Computed values

the dissociation step *SiH3SiH → *SiH3 + *SiH on the (110) facet of CoSi2 terminated by both Co and Si was studied in r2SCAN+rVV10//rev-vdW-DF2 (remark: the same calculation in rev-vdW-DF2 missed its lab check; the barrier may be far too high, as the path may not begin at the reactant's lowest pose), where its barrier height from the adsorbed reactant to the transition state equals 1.16 eV. a normal Si–Si bond carrying 2 additional Cl atoms close to the interface of Si(001) with nitrided SiO2 (Si side of interface 1, d = 1.2 Å) was studied in TASK (remark: one site in one model; a metastable level in HSE06; includes a wider rearrangement of the stack; the defect moves or rebonds away from this site; the same calculation in HSE06 missed its lab check), where its thermodynamic transition level ε(+2/+1) relative to the Si valence band maximum equals 0.07 eV.